PBEsol gives orthorhombic RbNbS3 (space group Amm2) a bulk modulus of 43 GPa.